First-principles data

Task: estimate the DFT-PBEsol result for K2As2SnS6 in P-3 (on the lattice of Tl2As2SnS6).
Answer: lowest optical phonon at the zone centre (negative if imaginary) 49.84 cm⁻¹, mean electronic relative permittivity 6.349 and long-wavelength refractive index (mean over directions) 2.520

Task: estimate the DFT-PBEsol result for orthorhombic Sn2GeSiO8 in #35.
Answer: lowest optical phonon at the zone centre (negative if imaginary) 131.7 cm⁻¹ and mean electronic relative permittivity 4.329

Task: estimate the DFT-PBEsol result for trigonal InBi2N3 in #164.
Answer: lowest optical phonon at the zone centre (negative if imaginary) -107.1 cm⁻¹

Task: estimate the PET-OMat-S (machine-learned potential) result for a sheet of MoSSe (biaxially strained in plane by -1.5%).
Answer: lowest optical phonon at the zone centre (negative if imaginary) 130.4 cm⁻¹

Task: estimate the DFT-PBEsol result for KZn2Al2 in I4/mmm.
Answer: lowest optical phonon at the zone centre (negative if imaginary) 73.26 cm⁻¹

Q: What does DFT (LDA) give for CdZnTe2 in R3m (-2.25% biaxial strain in the (0001) plane)?
A: The lowest optical phonon at the zone centre (negative if imaginary) is 32.97 cm⁻¹.

Q: What does SevenNet-l3i5 (machine-learned potential) give for L21 AlFe2V?
A: The lowest optical phonon at the zone centre (negative if imaginary) is 206.1 cm⁻¹.

Task: estimate the DFT-PBE result for rhombohedral SnPbS2 in #166.
Answer: lowest optical phonon at the zone centre (negative if imaginary) -29.53 cm⁻¹

Q: What does DFT-r2SCAN give for cubic LuH2 (+0.5% (111) biaxial strain)?
A: The lowest optical phonon at the zone centre (negative if imaginary) is 996.1 cm⁻¹.

Q: What does PET-OMat-S (machine-learned potential) give for trigonal WMnSb2 in #164?
A: The lowest optical phonon at the zone centre (negative if imaginary) is 129.9 cm⁻¹.

Q: What does DFT-PBE give for CsAgO in I4/mmm (-1% biaxial strain in the (001) plane)?
A: The lowest optical phonon at the zone centre (negative if imaginary) is 33.99 cm⁻¹.

Q: What does DFT-PBEsol give for tetragonal Sn2PbBaO6 in #107?
A: The lowest optical phonon at the zone centre (negative if imaginary) is -81.03 cm⁻¹.

Task: estimate the PET-OMat-S (machine-learned potential) result for monoclinic Pb2GeSi in #12.
Answer: lowest optical phonon at the zone centre (negative if imaginary) 15.61 cm⁻¹

Task: estimate the PET-OMat-S+D3(BJ) (machine-learned potential) result for rhombohedral WSTe in #160 (under biaxial strain of +1% in the (0001) plane, other dimensions fixed).
Answer: lowest optical phonon at the zone centre (negative if imaginary) 157.9 cm⁻¹

Task: estimate the PET-MAD-S 1.6 (machine-learned potential) result for 1T-RhTe2 in #164.
Answer: lowest optical phonon at the zone centre (negative if imaginary) 104.5 cm⁻¹

Task: estimate the PET-OMat-S (machine-learned potential) result for hexagonal NbGaC2 in #186.
Answer: lowest optical phonon at the zone centre (negative if imaginary) 80.61 cm⁻¹

Task: estimate the Stillinger-Weber (force field) result for monoclinic Zn3CdS3Se in #6.
Answer: lowest optical phonon at the zone centre (negative if imaginary) 84.92 cm⁻¹

Task: estimate the SevenNet-l3i5+D3(BJ) (machine-learned potential) result for hexagonal AlB2N3 in #194.
Answer: lowest optical phonon at the zone centre (negative if imaginary) -437.0 cm⁻¹

Task: estimate the MACE-MPA-0 (machine-learned potential) result for orthorhombic MoW3O12 in #25.
Answer: lowest optical phonon at the zone centre (negative if imaginary) -84.12 cm⁻¹

Task: estimate the PBEsol+D3(BJ) result for CdI2-type MgCl2 (+1% (0001) biaxial strain).
Answer: lowest optical phonon at the zone centre (negative if imaginary) 171.9 cm⁻¹

Task: estimate the PET-MAD-S 1.6 (machine-learned potential) result for CdSb2 in Pna21.
Answer: lowest optical phonon at the zone centre (negative if imaginary) 28.62 cm⁻¹

Q: What does MACE-MPA-0 (machine-learned potential) give for monoclinic SnSiO4 in #3?
A: The lowest optical phonon at the zone centre (negative if imaginary) is 42.34 cm⁻¹.

Task: estimate the SevenNet-l3i5 (machine-learned potential) result for tetragonal GaInTe2 in #123.
Answer: lowest optical phonon at the zone centre (negative if imaginary) 31.14 cm⁻¹

Task: estimate the rev-vdW-DF2 result for graphite (C) in #194 (+0.5% (0001) biaxial strain).
Answer: lowest optical phonon at the zone centre (negative if imaginary) 45.82 cm⁻¹

Q: What does MACE-MPA-0 (machine-learned potential) give for rhombohedral NbAl2BaO6 in #155?
A: The lowest optical phonon at the zone centre (negative if imaginary) is -287.4 cm⁻¹.

Task: estimate the DFT-PBEsol result for TaSiGe2 in P-4m2.
Answer: lowest optical phonon at the zone centre (negative if imaginary) -31.44 cm⁻¹

Task: estimate the PET-OMat-S (machine-learned potential) result for In2Ga3P5 in R3m.
Answer: lowest optical phonon at the zone centre (negative if imaginary) 44.02 cm⁻¹

Q: What does DFT-PBE give for trigonal Bi2Ni in #157?
A: The lowest optical phonon at the zone centre (negative if imaginary) is 46.32 cm⁻¹.

Q: What does Stillinger-Weber (force field) give for trigonal ZnHgS2 in #156 (+1.6% uniaxial deformation along [0001], cell otherwise fixed)?
A: The lowest optical phonon at the zone centre (negative if imaginary) is 66.17 cm⁻¹.

Q: What does DFT-PBEsol give for Cu2InAlO4 in C2/m (+1% biaxial strain in the (001) plane)?
A: The lowest optical phonon at the zone centre (negative if imaginary) is 105.4 cm⁻¹.

Task: estimate the DFT-r2SCAN result for Cu3Au-type Pt3Mn.
Answer: lowest optical phonon at the zone centre (negative if imaginary) 118.9 cm⁻¹

Q: What does DFT (LDA) give for NiCu2Li in P4/mmm?
A: The lowest optical phonon at the zone centre (negative if imaginary) is 178.8 cm⁻¹.